First-principles data

post-perovskite CaSnO3, (001) facet, CaO termination above O, from the bulk band edges
functional: DFT-r2SCAN
electron affinity: 2.14 eV

YAlO3 (Pnma), interstitial Al
functional: r2SCAN with HSE06 band edges
remark: further charges may be stable
unpaired electrons (charge +3): 0.00
unpaired electrons (charge +2): 1
unpaired electrons (charge +1): 0.00

Ta6SnSb (Pm-3), (211) surface, ending in 2 Ta over Ta2SnSb
functional: DFT-r2SCAN
tensile surface stress averaged over directions: 1.7 N/m

Zn4Se3S (R3m), substitutional Al on the Zn site (Al(Zn)), Wyckoff site 3a, (x, y, z) = (0, 0, 0), atomic chemical potentials minimizing the defect formation energy
functional: r2SCAN with HSE06 band edges
formation energy with Fermi level at valence band top (charge +1): -1.40 eV
formation energy with Fermi level at valence band top (charge 0): 1.05 eV
formation energy with Fermi level at valence band top (charge -1): 4.15 eV